First-principles data

Q: What does r²SCAN give for the (010) surface of Ba2YCu2CoO7 in Ima2 (remark: perhaps lowered by a distortion)?
A: The surface energy is 1.02 J/m².